Simulation summary

| Crystal | Space group | System | Method | Remark | Result |
|---|---|---|---|---|---|
| the reaction CH2CF2* → CHCF2* + H* on Ir(111) | - | - | rev-vdW-DF2 | this method missed its lab check | energy barrier for the surface reaction from the adsorbed initial state 0.34 eV; E_a,app (from the gas-phase reactant) -1.11 eV |
| amorphous InGaZnO4 | - | Zn atom (bonded to 4 O; 3.76 Å from the defect) at an O vacancy holding two H (charge +2; as one H on metal and a hydroxyl; the missing O was bonded to 1 Ga and 3 Zn; nearest metals Zn at 1.8 Å, Zn at 1.9 Å, Zn at 2.7 Å, Ga at 3.1 Å and In at 3.4 Å) | HSE06 on r2SCAN geometries | such values missed their lab check; a learned potential made the glass | ⁶⁷Zn quadrupolar coupling constant C_Q 29.6 MHz |
| vapor-phase elimination of atomic F from ZrF4(NH3) to give ZrF3(NH3) | - | - | ωB97M-V//ωB97X-D3(BJ) | not checked against measurements | 0 K bond dissociation energy 6.78 eV |
| GaN:Zn,Si (12.5 and 12.5 cat%, respectively), layered hexagonal structure with the layers fixed flat | - | stress-free, one quasi-random Ga36Zn6Si6N48 cell | DFT (r2SCAN) | not checked against measurements | a-axis lattice constant 3.287 Å; c-axis length 4.673 Å |
| GaN | - | interstitial molybdenum atom, in its lowest form at each charge | hybrid DFT (HSE06) | not checked against measurements | relaxation volume at charge +3, Fermi level at the top of the valence band 18.9 Å^3; V_rel (q = +3, E_F = CBM) 37.2 Å^3; strain derivative of the defect formation energy, dE_f/dε, for biaxial tension in the (001) plane, q = +3, E_F at the VBM -470 meV/%; lowest slope of formation energy vs. tensile strain among defect orientations, uniaxial stress along [100], charge +3, Fermi level at the valence band maximum -169 meV/%; maximum strain derivative of the defect formation energy over orientations, uniaxial tension along [100], charge state +3, Fermi level at the VBM -155 meV/% |
| amorphous indium gallium zinc oxide with an atomic ratio of In:Ga:Zn = 1:1:2 | - | O atom (bonded to 3 In and 1 Zn; 3.48 Å from the defect) at interstitial H (charge -1; as H on metal; nearest metals Ga at 1.6 Å, Zn at 1.9 Å, Zn at 2.3 Å, In at 3.0 Å and Zn at 3.2 Å) | HSE06 on r2SCAN geometries | such values missed their lab check; a learned potential made the glass; usually not the lowest form at this charge; includes a lasting rearrangement of the glass | NQCC C_Q for ¹⁷O -1.60 MHz |
| gas-phase dissociative electron attachment e⁻ + GaMe2(OtBu) → GaMe(OtBu)⁻ + CH3 | - | - | r2SCAN-D4//ωB97X-D3(BJ) | not checked against measurements | thermodynamic threshold energy at 0 K 1.54 eV |
| SnO2:Ta (P42/mnm, 3.12% of Sn sites, [Ta] = 8.6×10²⁰ cm⁻³) | - | periodic array of neutral dopants, at the undoped r2SCAN lattice, no spin-orbit coupling | HSE06 on r2SCAN geometries | not checked against measurements | Fermi level position above the CBM (pristine host, same electron density, compensating jellium) 1.159 eV |
| oxygen vacancy near the Al2O3/Al0.25Ga0.75N(0001) interface | - | 3.9 Å into the amorphous Al2O3 from interface 2, the N face, (000-1), of Al0.25Ga0.75N against Al2O3, at a site bonded to 4 Al | hybrid DFT (HSE06) | one site in one model | net magnetic moment (spin only) in charge state +2 0.00 μB; minimum aluminum–aluminum separation across the vacancy in the +2 charge state 2.78 Å |
| Ni2ZrAl | Fm-3m | - | RPBE | not checked against measurements; the lattice has imaginary phonons at 295 K in one or more functionals | G/A (ballistic) across (001) 0.687 ×10¹⁵ S/m²; G/A (ballistic) across (110) 0.765 ×10¹⁵ S/m²; G/A (ballistic) across (111) 0.830 ×10¹⁵ S/m²; average Sharvin conductance per unit area over all plane orientations 0.771 ×10¹⁵ S/m² |
| formation of solid rhodium from RhF6(g) and 3/4 Si2H6(g) with release of 3/2 SiF4(g) and 9/4 H2(g) | - | - | r2SCAN+rVV10//rev-vdW-DF2 | this method missed its lab check, putting depositions too far uphill | ΔE_rxn (electronic) -15.70 eV; ΔG_rxn (200 °C, each gas at 1 bar) -16.73 eV; ΔG_rxn (300 °C, each gas at 1 bar) -16.94 eV; ΔG_rxn (400 °C, each gas at 1 bar) -17.14 eV |
| dissociation of adsorbed SiI3OH into adsorbed SiI3 and OH on the Si-terminated Mo3Si(110) surface | - | - | optB88-vdW//rev-vdW-DF2 | not checked against measurements | reaction energy with each species adsorbed separately 0.00 eV |